Simulation summary

Compound & Case & Functional & Remark & Result \\
\hline
amorphous phase of In-Ga-Zn-O with 2:2:1 cation stoichiometry & O atom (of a hydroxyl; neighbours In at 2.17 Å (which has 5 O), In at 2.30 Å (6 O), In at 2.52 Å (6 O); H at 0.992 Å; 0.99 Å from the defect) at interstitial H (charge -1; as a hydroxyl; nearest metals In at 2.6 Å, Ga at 2.7 Å, In at 2.8 Å, In at 2.9 Å and In at 2.9 Å) & DFT-r2SCAN & such values missed their lab check; a learned potential made the glass; the structure isn't a minimum in HSE06; metals trap two of the electrons, and in HSE06 such forms are almost never as stable as charge +1; includes a lasting rearrangement of the glass & quadrupole coupling C_Q of ¹⁷O -4.18 MHz; field-gradient asymmetry η 0.83 \\
a-InGaZnO$_4$ (low density, 5.53 g/cc) & O atom (bonded to 1 In and 2 Zn; 3.30 Å from the defect) at an O vacancy holding two H (charge +2; as one H on metal and a hydroxyl; the missing O was bonded to 4 In; nearest metals In at 2.3 Å, In at 2.3 Å, In at 2.3 Å, In at 2.6 Å and Ga at 3.6 Å) & DFT-r2SCAN & such values missed their lab check; a learned potential made the glass & quadrupole coupling C_Q of ¹⁷O 4.36 MHz; field-gradient asymmetry η 0.21 \\
amorphous ternary oxide containing indium and gallium in a mole ratio of 1 to 1 & O atom (bonded to 1 In and 2 Ga; 2.92 Å from the defect) at an O vacancy (charge 0; the missing O was bonded to 3 Ga; nearest metals Ga at 1.5 Å, Ga at 1.7 Å, Ga at 2.5 Å, In at 3.0 Å and Ga at 3.3 Å) & HSE06 on r2SCAN geometries & such values missed their lab check; a learned potential made the glass & quadrupole coupling C_Q of ¹⁷O 6.34 MHz \\
amorphous In-Ga-Zn oxide (In:Ga:Zn = 2:1:1) & O atom (bonded to 3 In and 1 Zn; 3.16 Å from the defect) at an O vacancy (charge 0; the missing O was bonded to 1 Ga and 2 Zn; nearest metals Ga at 1.6 Å, Zn at 1.6 Å, Zn at 2.8 Å, Zn at 3.0 Å and Zn at 3.3 Å) & DFT-r2SCAN & such values missed their lab check; a learned potential made the glass & quadrupole coupling C_Q of ¹⁷O 4.04 MHz; field-gradient asymmetry η 0.41 \\
amorphous ternary oxide containing indium and gallium in a mole ratio of 3 to 1 & O atom (bonded to 1 In and 2 Ga at 1.86 to 2.43 Å), sample 2, generated by quenching, no defect introduced & LAK on r2SCAN geometries & such values missed their lab check; a learned potential made the glass & quadrupole coupling C_Q of ¹⁷O 4.69 MHz \\
amorphous ternary oxide containing gallium and zinc in a mole ratio of 1 to 1 & O atom (bonded to 1 Ga and 2 Zn; 2.51 Å from the defect) at interstitial H (charge +1; as a hydroxyl; nearest metals Zn at 2.3 Å, Zn at 2.4 Å, Zn at 2.5 Å, Zn at 2.8 Å and Zn at 3.2 Å) & LAK on r2SCAN geometries & such values missed their lab check; a learned potential made the glass; the sign means little, as η is near 1 & quadrupole coupling C_Q of ¹⁷O -4.02 MHz \\
amorphous phase of In-Ga-Zn-O with 4:2:3 cation stoichiometry & O atom (bonded to 4 In; 3.88 Å from the defect) at an O vacancy holding two H (charge +2; as one H on metal and a hydroxyl; the missing O was bonded to 4 In; nearest metals In at 2.1 Å, In at 2.3 Å, In at 2.6 Å, In at 2.6 Å and In at 3.3 Å) & LAK on r2SCAN geometries & such values missed their lab check; a learned potential made the glass & quadrupole coupling C_Q of ¹⁷O 3.02 MHz \\
amorphous In-Ga-Zn oxide (In:Ga:Zn = 1:3:2) & O atom (bonded to 3 Ga and 1 Zn; 2.67 Å from the defect) at interstitial H (charge +1; as a hydroxyl; nearest metals Ga at 2.5 Å, In at 2.6 Å, Zn at 2.7 Å, Ga at 2.9 Å and Ga at 3.3 Å) & HSE06 on r2SCAN geometries & such values missed their lab check; a learned potential made the glass & quadrupole coupling C_Q of ¹⁷O -2.51 MHz \\
amorphous ternary oxide containing indium and zinc in a mole ratio of 1 to 5 & O atom (bonded to 4 Zn; 3.89 Å from the defect) at interstitial H (charge -1; as H on metal; nearest metals Zn at 1.6 Å, Zn at 1.7 Å, Zn at 2.7 Å, Zn at 2.7 Å and Zn at 2.8 Å) & DFT-r2SCAN & such values missed their lab check; a learned potential made the glass; usually not the lowest form at this charge & quadrupole coupling C_Q of ¹⁷O 2.61 MHz; field-gradient asymmetry η 0.61 \\
amorphous phase of In-Ga-Zn-O with 4:1:1 cation stoichiometry & O atom (bonded to 2 In, 1 Ga and 1 Zn at 1.96 to 2.10 Å), sample 4, generated by quenching, no defect introduced & DFT-r2SCAN & such values missed their lab check; a learned potential made the glass & quadrupole coupling C_Q of ¹⁷O -2.24 MHz; field-gradient asymmetry η 0.30 \\
amorphous In$_2$O$_3$ & O atom (bonded to 4 In at 2.06 to 2.27 Å), sample 3, generated by quenching, no defect introduced & r2SCAN with semicore states & such values missed their lab check; a learned potential made the glass & quadrupole coupling C_Q of ¹⁷O 2.33 MHz \\
amorphous phase of In-Ga-Zn-O with 1:1:4 cation stoichiometry & O atom (bonded to 4 Zn; 3.03 Å from the defect) at an O vacancy holding one H (charge -1; as H on metal; the missing O was bonded to 1 Ga and 2 Zn; nearest metals Ga at 1.9 Å, Zn at 2.0 Å, Zn at 2.5 Å, Zn at 3.5 Å and Zn at 3.6 Å) & LAK on r2SCAN geometries & such values missed their lab check; a learned potential made the glass; metals trap two of the electrons, and in HSE06 such forms are almost never as stable as charge +1; includes a lasting rearrangement of the glass & quadrupole coupling C_Q of ¹⁷O 1.14 MHz \\
amorphous phase of In-Ga-Zn-O with 5:1:3 cation stoichiometry & O atom (bonded to 3 In and 1 Zn; 3.56 Å from the defect) at an O vacancy holding one H (charge +1; as H on metal; the missing O was bonded to 2 In and 1 Zn; nearest metals In at 2.1 Å, In at 2.1 Å, Zn at 2.2 Å, In at 3.2 Å and Zn at 3.2 Å) & HSE06 on r2SCAN geometries & such values missed their lab check; a learned potential made the glass & quadrupole coupling C_Q of ¹⁷O -1.31 MHz \\
amorphous phase of In-Ga-Zn-O with 1:1:2 cation stoichiometry & O atom (bonded to 1 In, 1 Ga and 2 Zn at 2.06 to 2.14 Å), sample 3, generated by quenching, no defect introduced & r2SCAN with semicore states & such values missed their lab check; a learned potential made the glass & quadrupole coupling C_Q of ¹⁷O 1.67 MHz \\
amorphous Ga$_2$O$_3$ & O atom (bonded to 3 Ga; 2.40 Å from the defect) at an O vacancy (charge +2; the missing O was bonded to 3 Ga; nearest metals Ga at 1.9 Å, Ga at 2.0 Å, Ga at 2.1 Å, Ga at 2.7 Å and Ga at 2.9 Å) & HSE06 on r2SCAN geometries & such values missed their lab check; a learned potential made the glass & quadrupole coupling C_Q of ¹⁷O 7.18 MHz \\
amorphous phase of In-Ga-Zn-O with 5:1:6 cation stoichiometry & O atom (bonded to 1 In and 3 Zn; 3.23 Å from the defect) at an O vacancy (charge 0; the missing O was bonded to 2 In and 1 Ga; nearest metals Ga at 1.5 Å, In at 1.8 Å, Zn at 3.2 Å, In at 3.3 Å and Zn at 3.4 Å) & LAK on r2SCAN geometries & such values missed their lab check; a learned potential made the glass; includes a lasting rearrangement of the glass & quadrupole coupling C_Q of ¹⁷O 2.50 MHz \\